Simulation summary

At the r²SCAN level, ZrSi2O6 (C2/c) shows a static dielectric constant of 7.4.

According to r2SCANh, BeAg2GeSe4 (I-4, No. 82) has a static dielectric constant of 9.7.